First-principles data

| crystal | system | theory | remark | C_Q (e²qQ/h) of ⁷¹Ga [MHz] | electric-field-gradient (EFG) asymmetry η |
|---|---|---|---|---|---|
| amorphous InGaZnO4 (cooled at 3 K/ps) | Ga atom (bonded to 4 O; 2.44 Å from the defect) at an O vacancy holding two H (charge 0; as two H on metals; the missing O was bonded to 3 Ga; nearest metals Ga at 1.6 Å, Ga at 2.1 Å, Ga at 2.8 Å, Ga at 2.9 Å and Zn at 3.3 Å) | r²SCAN | such values missed their lab check; a learned potential made the glass; includes a lasting rearrangement of the glass | 23.5 | 0.74 |